Calculated properties

Formula & Space group & Case & Theory & Remark & Result & measured \\
\hline
ordered Ge0.5Si2.5N4 & Pm & +3% [010] uniaxial strain & DFT-PBE & without LO-TO splitting & top zone-centre optical mode 997 cm-1 & - \\
FeCoNi2 & Fm-3m & - & DFT-PBE & doubtful: it includes the strain energy of another functional's geometry & enthalpy of formation 0.14 eV atom⁻¹ & - \\
Ag5InSnSb & Pmm2 & +3% biaxial strain in the (001) plane & DFT-PBEsol & - & (001) out-of-plane strain -3.646 % & - \\
ordered Sb2Se1.5Te1.5 & C2/m & - & WC & - & calculated energy gap 0.00 eV & Sb2Se1.5Te1.5 (alloy): optical gap 0.09 eV (optical properties) \\
W6PtAl & Pm-3 & (001) plane strained biaxially by +0.5% & DFT-PBE & - & ρ_calc 17.25 g cm⁻³; mean NN distance 2.563 Å; shortest bond length from W to its first coordination sphere 2.471 Å; d_max from W to its first coordination shell 3.087 Å; (001) out-of-plane strain -0.243 % & - \\
PbSi3C4 & P3m1 & - & DFT-PBEsol & - & enthalpy of formation 0.36 eV atom⁻¹ & - \\
MnFePt6 & P4/mmm & (100) plane strained biaxially by +1.6% & PET-OMat-S (machine-learned potential) & - & mean atomic volume 15.2 Å3/atom & - \\
rhombohedral tetraaluminium tricarbide & - & under biaxial strain of +3% in the (0001) plane, other dimensions fixed & DFT-HSE06 & - & calculated direct gap E_g,dir 2.831 eV & - \\
Na2HfWO6 & C2 & - & PET-OMat-S (machine-learned potential) & - & G_VRH 28.78 GPa; Young's modulus (Voigt–Reuss–Hill average) 75.47 GPa; polycrystalline Poisson's ratio ν (Hill average) 0.311; longitudinal sound velocity v_l (polycrystalline) 4.214 km s⁻¹; v_t (polycrystal) 2.206 km s⁻¹; Debye temperature from elastic constants 303.6 K & - \\
WSeS (tungsten sulfide selenide) & - & 2D slab, uniaxial strain of +2.25% parallel to the shortest primitive vector, no Poisson relaxation & LAK & doubtful & ionization potential (IP) 5.43 eV & - \\
Ca2TiRuO6 & Pmm2 & - & MACE-MPA-0 (machine-learned potential) & - & enthalpy of formation -2.54 eV atom⁻¹ & - \\
As4O4SeTe & C2/m & - & PBE+D3(BJ) & - & ρ_calc 5.775 g cm⁻³; mean NN distance 2.042 Å; unit-cell edge length a 11.75 Å; lattice constant b 3.609 Å; lattice parameter c 8.020 Å; conventional unit-cell parameter β 105.3 deg & - \\